Computed values

Cs$_{5}$CoSO$_{2}$ (P4/mmm) by MS1 → volume 36.7 Å^3/atom
CoCu$_{7}$ (Fm$\bar{3}$m) by HSE06 (remark: not the ground state; doubtful) → isotropic shear modulus μ (Hill approximation) 56.71 GPa, modulus of elasticity (Hill average) 148.1 GPa, C$_{11}$ 171.1 GPa, C$_{12}$ 105.4 GPa, C$_{44}$ 81.72 GPa, Poisson's ratio (Voigt–Reuss–Hill average) 0.306
Fe7Co5PtNi (P4mm), at 10 GPa by PBEsol → DOS near E$_{F}$ (about ±0.4 eV) 0.960 states/eV per atom, electron spin polarization in an energy window around E$_{F}$ -57.42 %, maximum site-projected spin moment 2.702 μB
W$_{4}$NiGaS$_{8}$ (F$\bar{4}$3m) by r²SCAN → polycrystalline longitudinal elastic wave velocity v$_{l}$ 5.085 km/s, transverse sound velocity v$_{t}$ of the polycrystalline aggregate 2.392 km/s, Debye temperature from elastic constants 310.2 K
Ba$_{4}$Al$_{6}$O$_{12}$Te (I$\bar{4}$3m), cell parameters taken from Sr$_{4}$Al$_{6}$O$_{12}$Te by HSE06 → electron effective mass 0.38 m_0
ordered CdPbS$_{0.5}$Se$_{1.5}$ (P3m1) by HSE06 → calculated minimum direct energy gap 2.096 eV
HfSn2PtS8 (P2/m) by LDA → m$_{h}$* (harmonic average over directions) 1.040 m_0
Rb$_{3}$NbO$_{4}$ (I$\bar{4}$2m), (100) biaxial strain, ε = +4.5% by AM05 → calculated band gap 3.31 eV
CdAlPTe (R3m) by SevenNet-l3i5 (machine-learned potential) → B$_{0}$ 55 GPa
SnZn$_{5}$Se$_{2}$Te$_{4}$ (P3m1) by PET-MAD-S 1.6 (machine-learned potential) → B$_{0}$ 43 GPa
W3NbS2Se4Te2 (P3m1) by HSE06+D3(BJ) → DOS near E$_{F}$ (about ±0.4 eV) 0.254 states/eV per atom
hafnium disulfide (Pca2$_{1}$) by r²SCAN → mass density 6.840 g/cm^3, nearest-neighbor distance averaged over all atoms 2.519 Å, cell parameter a 6.356 Å, unit cell dimension b 6.038 Å, c-axis lattice parameter 6.138 Å, mean first-shell distance ⟨R⟩ for the S site 2.605 Å; vs measured: HfS2 (P-3m1): density 6.03 g/cm³
alpha-gadolinium by r2SCAN+SOC → DOS near E$_{F}$ (about ±0.2 eV) 0.623 states/eV per atom, maximum site-projected spin moment 7.074 μB, maximum absolute m$_{orb}$ over all atomic sites 0.025 μB; vs measured: ordered moment 6.44 μB (single crystal, for Gd, local 4f moment by spin density integration, below saturation at unstated measurement temperature, excludes conduction electron polarization, polarized neutron diffraction)
Sm$_{2}$BiO$_{2}$ (I4/mmm) by PBEsol+SOC → DOS near E$_{F}$ (about ±0.2 eV) 3.274 states/eV per atom, maximum site-projected spin moment 5.106 μB, maximum absolute m$_{orb}$ over all atomic sites 2.131 μB
LuWN$_{3}$ (C2/m) by HSE06 → mass density 9.565 g/cm^3, nearest-neighbor distance averaged over all atoms 1.934 Å, cell parameter a 13.60 Å, unit cell dimension b 3.501 Å, c-axis lattice parameter 5.859 Å, interaxial angle β in the conventional cell 93.92 °
oxygen (I4/mmm) by LDA → DOS near E$_{F}$ (about ±0.2 eV) 0.346 states/eV per atom, average electron speed at the Fermi level 6.150 10⁵ m/s
C$_{10}$H$_{7}$N$_{3}$ (P$\bar{1}$), (010) biaxial strain, ε = +1.2% by HSE06+D3(BJ) → calculated band gap 3.15 eV
aluminum diboride (P6/mmm) by r2SCAN+D3(BJ)-ATM → DOS near E$_{F}$ (about ±0.2 eV) 0.115 states/eV per atom
Pt8Cu (I4/mmm) by PET-OMat-S (machine-learned potential) → B$_{0}$ 229 GPa
Rb$_{2}$PbTe$_{2}$ (Ibam) by TPSS (remark: doubtful: it includes the strain energy of another functional's geometry) → formation energy per atom -0.80 eV atom⁻¹
Sr$_{3}$In$_{2}$O$_{6}$ (I4/mmm) by MACE-MPA-0 (machine-learned potential) → minimum optical phonon frequency ω$_{min}$ at the Γ point (imaginary modes negative) -76.66 cm⁻¹
IrCoNi$_{4}$Al$_{6}$ (I4mm) by PBEsol → volume 12.0 Å^3/atom
MgTiCuGa (Pmmm) by PET-OMat-S (machine-learned potential) → B$_{0}$ 89 GPa
TiNi2Al (Fm-3m) by LDA → volume 12.0 Å^3/atom
Er2CCl2 (P-3m1) by rVV10 → total magnetic moment per atom 1.20 μ_B/atom
In$_{2}$Sc$_{3}$BN$_{6}$ (Pm) by PBEsol (remark: without LO-TO splitting) → maximum zone-center phonon frequency (no LO-TO splitting) 1173 cm⁻¹
Ti$_{3}$Pt$_{2}$NiSi$_{3}$ (P3m1) by r²SCAN → m$_{h}$* (harmonic average over directions) 2.054 m_0
ordered In$_{0.5}$Al$_{0.5}$P (P$\bar{4}$m2), +1% [001] uniaxial strain by PBEsol → cell parameter a 3.993 Å, c-axis lattice parameter 5.725 Å, mass density 3.706 g/cm^3, nearest-neighbor distance averaged over all atoms 2.423 Å, distance from phosphorus to the closest atom in its first coordination shell 2.387 Å, longest P–neighbour distance in the first coordination sphere 2.530 Å
NaBiSTe (R3m) by HSE06 → volume 28.2 Å^3/atom
Zn$_{3}$InAlSe$_{6}$ (R3) by PBEsol (remark: without LO-TO splitting) → maximum zone-center phonon frequency (no LO-TO splitting) 354 cm⁻¹
Sc$_{2}$Fe$_{3}$Ir (R$\bar{3}$m), 120° magnetic order by LDA → calculated band gap 0.00 eV
C$_{13}$H$_{16}$Ru (P$\bar{1}$), at 6 GPa by DD-RSH-CAM → calculated band gap 5.19 eV